Calculations on the (110) surface of AuAg5 (P4/mmm) (4.1 Å film) with GGA-PBEsol (remark: doubtful) yield a vacuum work function of 4.69 eV.
Calculations on the (100) facet of TiTa2NbC4 (#119) (6.6 Å thick film) with rev-vdW-DF2 yield a vacuum work function of 3.76 eV.
With HSE06 hybrid DFT, we obtain for the (100) facet of LaZr2Ir2 (#139) (4.5 Å thick film) a vacuum work function of 3.19 eV.
Calculations on a thin film exposing the (001) face of Nb2Co7 (ca. 12 Å thick, outermost cobalt exchanged for copper) with HSE12s (remark: doubtful) yield a vacuum work function of 4.62 eV.